DFT results

With HSE, we obtain for a fluorine–gold defect pair (F_i–Au_Si) in diamond cubic Si in No. 227 (charge -1, spin 1/2, about Cs symmetry, nucleus: Si with 4 Si at 2.34 to 2.36 Å, 7.75 Å from the atom with the most spin, mean of 2 alike) (remark: sensitive to the k-mesh; the isotropic part lacks core polarization) a ²⁹Si HFC Axx (principal value of smallest magnitude) of -12.5 MHz, a ²⁹Si principal hyperfine coupling constant (intermediate in magnitude) of -13.1 MHz and a largest-magnitude principal component of A(²⁹Si) of -19.0 MHz. With HSE, we obtain for As on Si's site next to a vacancy of Si in 4H-SiC in P63mc (4H polytype, charge -2, spin 1/2, on the quasi-cubic site of Si and the quasi-cubic site of Si, about C1 symmetry, nucleus: Si with 4 C at 1.84 to 1.90 Å, 1.84 Å from the atom with the most spin) (remark: the isotropic part lacks core polarization) a ²⁹Si HFC Axx (principal value of smallest magnitude) of 29.5 MHz, a ²⁹Si principal hyperfine coupling constant (intermediate in magnitude) of 31.3 MHz and a largest-magnitude principal component of A(²⁹Si) of 33.6 MHz.